Computed values

Formula; Space group; Case; Functional; Remark; Surface energy [J/m²]
CsYI4; C2/c; (13-1) surface; r²SCAN+rVV10; -; 0.16
Zr4Re3; P6/mmm; (10-13) surface; r2SCAN meta-GGA; -; 2.29
Hf3ZnO; Cmcm, No. 63; (150)-oriented surface; r2SCAN meta-GGA; -; 1.83
Cd2Ga2O5; R3m, No. 160; (11-20)-oriented surface; r2SCAN meta-GGA; -; 0.55
Ta8Sn; I4/mmm, No. 139; (301)-oriented surface; DFT (PBEsol); -; 2.39
Ag16PbMg7Ge8O32; I-4, No. 82; (100)-oriented surface; r2SCAN meta-GGA; perhaps lowered by a distortion; 1.28
chalcopyrite ZnGeP2; -; (211)-oriented surface; r²SCAN+rVV10; -; 1.12
W5Pt3; Cmmm, No. 65; (311)-oriented surface; r2SCAN meta-GGA; -; 3.10
RbPdCd3; R-3m, No. 166; (0001)-oriented surface; r²SCAN+rVV10; -; 0.63
Magnéli phase V6O11; -; (010)-oriented surface; r²SCAN+rVV10; -; 1.31
Ag2HgSnTe2S2; P1, No. 1; (110)-oriented surface; r²SCAN+rVV10; perhaps lowered by a distortion; 0.35
Ba2Sn3S8; Pc, No. 7; (010)-oriented surface; r2SCAN meta-GGA; -; 0.37
Ti2WO6; P-31m, No. 162; (13-2)-oriented surface; r²SCAN+U+rVV10; -; 1.41
CsCl-type CaPd; Pm-3m, No. 221; (111)-oriented surface; r2SCAN meta-GGA; -; 0.90
BaCaTi2O6; Amm2; (010) surface; r2SCAN meta-GGA; -; 1.04
Na3W2N5; I41, No. 80; (100)-oriented surface; r2SCAN meta-GGA; may be polar; 1.12